DFT results

| crystal | symmetry | case | method | result |
|---|---|---|---|---|
| yttrium titanium tantalate | P-31c | - | GGA-PBEsol | elastic stiffness c33 186.8 GPa; elastic stiffness c44 80.26 GPa; Poisson's ratio (Voigt–Reuss–Hill average) 0.301; polycrystalline longitudinal sound velocity 6.555 km/s; polycrystalline shear wave velocity 3.497 km/s; θ_D from the mean sound velocity 503.7 K |
| Ti₂VSi₃C₆ | P3m1 | -2% uniaxial strain along [11-20] | optB88-vdW | electronic density of states near the Fermi level (within about 0.4 eV) 0.299 states/eV per atom |